* monoclinic cesium uranyl chloride (C2/m): PBEsol+U+D4 calculated widest DOS gap near the Fermi level E_F 3.228 eV, calculated E_LUMO − E_HOMO 3.228 eV
* pyrite-type platinum pernitride: HSE06 calculated widest DOS gap near the Fermi level E_F 2.634 eV, calculated E_LUMO − E_HOMO 2.634 eV
* triclinic MnFe2PtPd2 (P-1): PBEsol density of states within about 0.4 eV of the Fermi energy 0.799 states/eV per atom, spin polarization P close to the Fermi level -34.60 %, maximum spin magnetic moment on a single atom 3.591 Bohr magnetons
* TaAs (I41md), Si substituting for As, 1 in 18: optB88-vdW (remark: doubtful: it includes the strain energy of another functional's geometry) substitution energy E_sub 0.56 eV
* MgSn2As2, slab model of the (11-20) surface, about 8 Å thick (on the ordered crystal's own axes), with Ge for the outermost Sn: HSE06 valence band maximum below the vacuum level 4.90 eV
* monoclinic CsRbHOCl (Cm), (010) face, 6.5 Å film: MACE-MPA-0 (machine-learned potential) (remark: doubtful) surface energy γ 0.34 J/m²
* rhombohedral PtNiF2 (R-3m): LDA density of states within about 0.4 eV of the Fermi energy 0.999 states/eV per atom, spin polarization P close to the Fermi level -19.01 %, maximum spin magnetic moment on a single atom 1.577 Bohr magnetons
* rhombohedral ordered In0.25Al0.75As0.75Sb0.25 (R3m): PET-OMAD-S (machine-learned potential) (remark: without LO-TO splitting) maximum zone-center phonon frequency (no LO-TO splitting) 356 cm-1
* tetragonal ordered Hf0.8Zr0.2Co (P4/mmm): PBEsol calculated band-gap energy 0.00 eV
* cubic NbCo4Pt (F-43m), V_Pt^0, 24-atom cell, from the pure elements: r2SCAN+rVV10 (remark: doubtful: it includes the strain energy of another functional's geometry) E_f 3.41 eV
* orthorhombic LaY3As4 (Cmmm), As_i^0, 48-atom cell: HSE12s density of states within about 0.4 eV of the Fermi energy 0.100 states/eV per atom
* inverse Heusler Fe2CoSi (F-43m), (110) face, 3.9 Å film: PBEsol work function Φ 4.91 eV